In-Zn-O in the amorphous phase (In:Zn at. ratio 1:3), Zn atom (bonded to 5 O; 3.32 Å from the defect) at an O vacancy holding one H (charge -1; as H on metal; the missing O was bonded to 1 In and 3 Zn; nearest metals In at 1.7 Å, Zn at 1.9 Å, Zn at 2.0 Å, Zn at 2.2 Å and Zn at 3.1 Å)
functional: LAK on r2SCAN geometries
remark: such values missed their lab check; a learned potential made the glass; it may ionize in a larger cell; metals trap two of the electrons, and in HSE06 such forms are almost never as stable as charge +1
⁶⁷Zn quadrupolar coupling constant C_Q: -12.1 MHz

In-Zn-O in the amorphous phase (In:Zn at. ratio 5:1), Zn atom (bonded to 4 O at 1.97 to 2.04 Å), quenched structure 3, no defects
functional: LAK on r2SCAN geometries
remark: such values missed their lab check; a learned potential made the glass
⁶⁷Zn quadrupolar coupling constant C_Q: 16.8 MHz

amorphous multicomponent oxide with In, Ga and Zn cations in a mole ratio of 2:1:2, Zn atom (bonded to 4 O at 1.93 to 2.18 Å), quenched structure 5, no defects
functional: r2SCAN with semicore states
remark: such values missed their lab check; a learned potential made the glass
⁶⁷Zn quadrupolar coupling constant C_Q: -20.3 MHz

amorphous Ga-Zn oxide (Ga:Zn = 1:2), Zn atom (bonded to 4 O; 3.37 Å from the defect) at an O vacancy (charge 0; the missing O was bonded to 1 Ga and 2 Zn; nearest metals Zn at 1.3 Å, Ga at 1.6 Å, Zn at 2.2 Å, Zn at 3.4 Å and Ga at 3.4 Å)
functional: LAK on r2SCAN geometries
remark: such values missed their lab check; a learned potential made the glass
⁶⁷Zn quadrupolar coupling constant C_Q: -14.2 MHz

amorphous In-Ga-Zn oxide (In:Ga:Zn = 2:1:3), Zn atom (bonded to 4 O and 1 H; to 4 O without the defect; 1.69 Å from the defect) at interstitial H (charge -1; as H on metal; nearest metals Zn at 1.7 Å, Zn at 1.7 Å, Zn at 2.6 Å, Zn at 2.7 Å and Zn at 3.0 Å)
functional: HSE06 on r2SCAN geometries
remark: such values missed their lab check; a learned potential made the glass; usually not the lowest form at this charge; includes a lasting rearrangement of the glass
⁶⁷Zn quadrupolar coupling constant C_Q: -17.8 MHz

Ga-Zn-O in the amorphous phase (Ga:Zn at. ratio 1:5), Zn atom (with a share of the trapped electrons; neighbours O at 2.01, 2.07 and 2.16 Å; nearest metal Zn at 2.44 Å; 1.72 Å from the defect) at an O vacancy (charge 0; the missing O was bonded to 4 Zn; nearest metals Zn at 1.5 Å, Zn at 1.7 Å, Zn at 2.4 Å, Zn at 2.9 Å and Zn at 3.0 Å)
functional: LAK on r2SCAN geometries
remark: such values missed their lab check; a learned potential made the glass; includes a lasting rearrangement of the glass
⁶⁷Zn quadrupolar coupling constant C_Q: 17.6 MHz
η (EFG): 0.83

Ga-Zn-O in the amorphous phase (Ga:Zn at. ratio 1:1), Zn atom (bonded to 4 O; 3.10 Å from the defect) at interstitial H (charge -1; as H on metal; nearest metals Zn at 1.6 Å, Ga at 2.1 Å, Ga at 2.4 Å, Zn at 3.0 Å and Zn at 3.1 Å)
functional: HSE06 on r2SCAN geometries
remark: such values missed their lab check; a learned potential made the glass; usually not the lowest form at this charge
⁶⁷Zn quadrupolar coupling constant C_Q: 33.0 MHz

amorphous multicomponent oxide with In, Ga and Zn cations in a mole ratio of 3:1:2, Zn atom (bonded to 4 O; 2.48 Å from the defect) at interstitial H (charge +1; as a hydroxyl; nearest metals Zn at 2.4 Å, Zn at 2.5 Å, Zn at 2.7 Å, Zn at 2.8 Å and Ga at 3.1 Å)
functional: r2SCAN
remark: such values missed their lab check; a learned potential made the glass
⁶⁷Zn quadrupolar coupling constant C_Q: -34.9 MHz
η (EFG): 0.89

amorphous In-Zn oxide (In:Zn = 1:2), Zn atom (bonded to 5 O; 3.95 Å from the defect) at an O vacancy (charge 0; the missing O was bonded to 3 Zn; nearest metals Zn at 1.5 Å, Zn at 1.7 Å, Zn at 1.7 Å, Zn at 2.9 Å and Zn at 3.2 Å)
functional: LAK on r2SCAN geometries
remark: such values missed their lab check; a learned potential made the glass; the sign means little, as η is near 1
⁶⁷Zn quadrupolar coupling constant C_Q: 12.5 MHz

Ga-Zn-O in the amorphous phase (Ga:Zn at. ratio 5:1), Zn atom (bonded to 4 O; to 5 O without the defect; 3.73 Å from the defect) at interstitial H (charge +1; as a hydroxyl; nearest metals Ga at 2.5 Å, Ga at 2.5 Å, Ga at 2.8 Å, Zn at 3.1 Å and Zn at 3.3 Å)
functional: r2SCAN
remark: such values missed their lab check; a learned potential made the glass
⁶⁷Zn quadrupolar coupling constant C_Q: 22.0 MHz
η (EFG): 0.68

amorphous multicomponent oxide with In, Ga and Zn cations in a mole ratio of 5:1:3, Zn atom (with a share of the trapped electrons; neighbours O at 2.01, 2.03 and 2.04 Å; nearest metal Zn at 2.66 Å; 1.55 Å from the defect) at an O vacancy (charge 0; the missing O was bonded to 2 In and 2 Zn; nearest metals Zn at 1.6 Å, Zn at 1.7 Å, In at 2.0 Å, In at 2.3 Å and Ga at 3.3 Å)
functional: r2SCAN
remark: such values missed their lab check; a learned potential made the glass; the structure isn't a minimum in HSE06; the sign means little, as η is near 1
⁶⁷Zn quadrupolar coupling constant C_Q: -10.3 MHz
η (EFG): 0.91

amorphous multicomponent oxide with In, Ga and Zn cations in a mole ratio of 1:3:2, Zn atom (bonded to 5 O; 2.34 Å from the defect) at interstitial H (charge +1; as a hydroxyl; nearest metals Zn at 2.3 Å, In at 2.6 Å, Ga at 2.8 Å, Zn at 2.9 Å and Ga at 2.9 Å)
functional: r2SCAN
remark: such values missed their lab check; a learned potential made the glass; includes a lasting rearrangement of the glass
⁶⁷Zn quadrupolar coupling constant C_Q: 16.6 MHz
η (EFG): 0.53

amorphous Ga-Zn oxide (Ga:Zn = 2:1), Zn atom (bonded to 6 O; 3.82 Å from the defect) at interstitial H (charge -1; as H on metal; nearest metals Ga at 1.7 Å, Zn at 1.8 Å, Ga at 2.2 Å, Zn at 3.0 Å and Ga at 3.1 Å)
functional: LAK on r2SCAN geometries
remark: such values missed their lab check; a learned potential made the glass; usually not the lowest form at this charge
⁶⁷Zn quadrupolar coupling constant C_Q: 9.4 MHz

amorphous multicomponent oxide with In, Ga and Zn cations in a mole ratio of 1:1:2, Zn atom (bonded to 4 O; 3.92 Å from the defect) at an O vacancy (charge +2; the missing O was bonded to 1 In, 1 Ga and 1 Zn; nearest metals In at 2.2 Å, Ga at 2.3 Å, Zn at 2.4 Å, Zn at 3.2 Å and Zn at 3.3 Å)
functional: HSE06 on r2SCAN geometries
remark: such values missed their lab check; a learned potential made the glass
⁶⁷Zn quadrupolar coupling constant C_Q: 8.4 MHz

amorphous InGaZnO4, Zn atom (bonded to 4 O; 3.85 Å from the defect) at interstitial H (charge -1; as H on metal; nearest metals In at 1.8 Å, In at 2.2 Å, Zn at 2.4 Å, Ga at 3.1 Å and Ga at 3.3 Å)
functional: r2SCAN
remark: such values missed their lab check; a learned potential made the glass; usually not the lowest form at this charge; includes a lasting rearrangement of the glass; the sign means little, as η is near 1
⁶⁷Zn quadrupolar coupling constant C_Q: -16.7 MHz
η (EFG): 0.93

amorphous In-Ga-Zn oxide (In:Ga:Zn = 3:1:1), Zn atom (bonded to 4 O; 3.97 Å from the defect) at an O vacancy holding one H (charge +1; as H on metal; the missing O was bonded to 2 In and 2 Zn; nearest metals Zn at 1.9 Å, Zn at 1.9 Å, In at 2.1 Å, In at 2.5 Å and Zn at 3.7 Å)
functional: HSE06 on r2SCAN geometries
remark: such values missed their lab check; a learned potential made the glass
⁶⁷Zn quadrupolar coupling constant C_Q: 19.3 MHz

amorphous multicomponent oxide with In, Ga and Zn cations in a mole ratio of 10:1:1, Zn atom (bonded to 4 O; 2.40 Å from the defect) at interstitial H (charge -1; as a hydroxyl; nearest metals In at 2.3 Å, Zn at 2.4 Å, In at 2.5 Å, In at 2.7 Å and In at 2.9 Å)
functional: r2SCAN
remark: such values missed their lab check; a learned potential made the glass; it may ionize in a larger cell; metals trap two of the electrons, and in HSE06 such forms are almost never as stable as charge +1; includes a lasting rearrangement of the glass
⁶⁷Zn quadrupolar coupling constant C_Q: 30.4 MHz
η (EFG): 0.39

In-Zn-O in the amorphous phase (In:Zn at. ratio 1:5), Zn atom (bonded to 5 O; 3.87 Å from the defect) at an O vacancy (charge 0; the missing O was bonded to 4 Zn; nearest metals Zn at 1.6 Å, Zn at 1.7 Å, Zn at 1.8 Å, Zn at 2.0 Å and Zn at 3.4 Å)
functional: LAK on r2SCAN geometries
remark: such values missed their lab check; a learned potential made the glass
⁶⁷Zn quadrupolar coupling constant C_Q: 12.0 MHz

amorphous multicomponent oxide with In, Ga and Zn cations in a mole ratio of 1:1:4, Zn atom (bonded to 4 O; 3.88 Å from the defect) at an O vacancy (charge 0; the missing O was bonded to 4 Zn; nearest metals Zn at 1.6 Å, Zn at 1.9 Å, Zn at 1.9 Å, Zn at 3.0 Å and In at 3.6 Å)
functional: r2SCAN
remark: such values missed their lab check; a learned potential made the glass; the sign means little, as η is near 1
⁶⁷Zn quadrupolar coupling constant C_Q: 17.1 MHz
η (EFG): 0.90

amorphous multicomponent oxide with In, Ga and Zn cations in a mole ratio of 1:2:1, Zn atom (bonded to 5 O; to 4 O without the defect; 3.60 Å from the defect) at interstitial H (charge -1; as a hydroxyl; nearest metals Ga at 2.5 Å, Ga at 2.5 Å, Ga at 2.8 Å, In at 2.8 Å and In at 3.0 Å)
functional: r2SCAN
remark: such values missed their lab check; a learned potential made the glass; it may ionize in a larger cell; metals trap two of the electrons, and in HSE06 such forms are almost never as stable as charge +1; includes a lasting rearrangement of the glass
⁶⁷Zn quadrupolar coupling constant C_Q: 18.9 MHz
η (EFG): 0.85

amorphous In-Ga-Zn oxide (In:Ga:Zn = 1:3:6), Zn atom (neighbours O at 1.94, 1.98 and 1.98 Å; H at 1.62 Å; nearest metal Zn at 2.78 Å; 1.62 Å from the defect) at an O vacancy holding one H (charge -1; as H on metal; the missing O was bonded to 1 Ga and 3 Zn; nearest metals Zn at 1.7 Å, Ga at 1.8 Å, Zn at 2.1 Å, Zn at 2.1 Å and Ga at 3.4 Å)
functional: HSE06 on r2SCAN geometries
remark: such values missed their lab check; a learned potential made the glass; it may ionize in a larger cell; metals trap two of the electrons, and in HSE06 such forms are almost never as stable as charge +1
⁶⁷Zn quadrupolar coupling constant C_Q: 13.9 MHz
η (EFG): 0.31

amorphous In-Zn oxide (In:Zn = 2:1), Zn atom (bonded to 4 O at 1.96 to 2.06 Å), defect-free, quenched sample 6
functional: LAK on r2SCAN geometries
remark: such values missed their lab check; a learned potential made the glass
⁶⁷Zn quadrupolar coupling constant C_Q: -15.6 MHz

In-Zn-O in the amorphous phase (In:Zn at. ratio 1:1), Zn atom (bonded to 3 O; to 4 O without the defect; 1.42 Å from the defect) at an O vacancy (charge 0; the missing O was bonded to 1 In and 2 Zn; nearest metals Zn at 1.4 Å, Zn at 1.7 Å, In at 1.9 Å, Zn at 3.4 Å and Zn at 3.5 Å)
functional: r2SCAN
remark: such values missed their lab check; a learned potential made the glass; the sign means little, as η is near 1
⁶⁷Zn quadrupolar coupling constant C_Q: 15.1 MHz
η (EFG): 0.95